Crystal & System & Method & Remark & Gibbs free energy of activation ΔG‡ at 25 °C for the greatest climb from the reactants or any previously reached minimum [kJ mol⁻¹] & log₁₀(k_TST/s⁻¹) per bond (25 °C, [etchant] = 1 M) \\
\hline
the aqueous cleavage of the Si-N bond of Si(OH)3-NHBH2 (a cluster model of SiBN) by OH⁻ & 3 further explicit waters, etchant at 1 mol/L, associative path & LC-ωPBE-D3(BJ)/SMD//B3LYP-D4 & this method missed its lab check; ωB97M-V's Si-N barriers are far below those from measured etch rates & 79.5 & -1.1 \\